DFT results

Q³ α-cristobalite SiO2(101) surface (4.9 SiOH nm⁻²), band of the O-H stretch of OH bonded to Ru and Si (one mode per cell) at the reacting site after the step O-H* + RuCp2 → O-Ru(C5H5)* + CpH, 1.6 nm² surface cell | PBEsol (remark: not checked against measurements; the product may have lower forms; rough, from few k-points) | infrared band strength per cell, summed over the two in-plane axes: 73 km/mol
a-InGaZnO4 (6.9 OH/nm²), N atom (in a molecule with no bond to the surface; bonded to 2 C and Si; accepting an H bond from O) of intact adsorbed SiMe3(NMe2), coverage 0.86 × 10¹⁴ cm⁻² | r2SCAN ΔSCF on r2SCAN+rVV10 geometries (remark: not checked against measurements; one small patch, and a learned potential made the glass; the surface is metastable, as it has a lower form) | N 1s core-level shift relative to N bonded to 2 C and one Si in gas-phase SiMe3(NMe2): -0.10 eV | initial-state term of the nitrogen 1s core-level shift (CLS), taking nitrogen bonded to 2 C and Si in an isolated (CH₃)₃SiN(CH₃)₂ molecule as zero: 0.96 eV | final-state contribution to the N 1s core-level shift relative to N bonded to 2 C and Si in gas-phase SiMe3(NMe2): -1.06 eV
cyclo[C(CHC)CCHCHCH] adsorbed on Rh(211) | rev-vdW-DF2 | d(C_ads–Rh_surf), shortest: 1.97 Å | maximum C-C bond length within the adsorbate: 1.51 Å
Nb at the Σ11 (332) symmetric tilt grain boundary about [1-10] in bcc Mo, one impurity atom per 0.93 nm² | RPBE (remark: the same calculation in r2SCAN missed its lab check) | E_seg at the most favorable segregation site, relative to a substitutional site in bulk Mo (negative if bound): -0.18 eV